DFT results

[r2SCAN] beta-Ga2O3 (C2/m), Fe on Ga's site next to Ge on Ga's site, in its lowest form at each charge (remark: not checked against measurements): relaxation volume (charge +1, Fermi level at the valence band top) = 0.9 Å³, relaxation volume (charge +1, Fermi level at the conduction band bottom) = 8.1 Å³